Q: What does RPBE give for the (001) surface plane of In1 Pd2 Y2 [P4/mbm, tetragonal]?
A: The DFT-RPBE energy of side-by-side CH$_4$ dissociation products is -0.13 eV.

Q: What does RPBE give for the (201) surface plane of In1 Pd2 Ti2 [P4/mbm, tetragonal]?
A: The DFT-RPBE energy of side-by-side CH$_4$ dissociation products is 0.31 eV.

Q: What does RPBE give for the (131) surface plane of Ac1 Ge1 Pt2 [Cmcm, orthorhombic] (remark: on (131), nearest to Ac and Pt)?
A: The DFT-RPBE energy of side-by-side CH$_4$ dissociation products is 1.03 eV.

Task: estimate the RPBE result for the (10-12) surface plane of Cu1 Ge1 Th1 [P6$_3$/mmc, hexagonal].
Answer: DFT-RPBE energy of side-by-side CH$_4$ dissociation products 0.08 eV

Q: What does RPBE give for the (101) surface plane of Ge1 Mg1 Ni1 [Pnma, orthorhombic]?
A: The DFT-RPBE energy of side-by-side CH$_4$ dissociation products is 0.50 eV.

Task: estimate the RPBE result for the (111) surface of Pd7Sb [Fm-3m].
Answer: DFT-RPBE energy of side-by-side CH$_4$ dissociation products 0.62 eV

Q: What does RPBE give for the (001) surface plane of Pa1 Sb1 Zr1 [I4/mmm, tetragonal]?
A: The DFT-RPBE energy of side-by-side CH$_4$ dissociation products is 0.05 eV.

Q: What does RPBE give for the (001) surface plane of Ge1 Pa1 Pt3 [P4mm, tetragonal]?
A: The DFT-RPBE energy of side-by-side CH$_4$ dissociation products is 0.53 eV.

Q: What does RPBE give for the (211) surface plane of P1 Pd4 [I422, tetragonal]?
A: The DFT-RPBE energy of side-by-side CH$_4$ dissociation products is 0.81 eV.

Q: What does RPBE give for the (100) surface plane of Ge2 In1 Th2 [P4/mbm, tetragonal]?
A: The DFT-RPBE energy of side-by-side CH$_4$ dissociation products is 0.33 eV.

Task: estimate the RPBE result for the (111) surface plane of MgCu2-type ScAl$_2$ (remark: on the Sc side of (111), nearest to Al and Sc).
Answer: DFT-RPBE energy of side-by-side CH$_4$ dissociation products 0.43 eV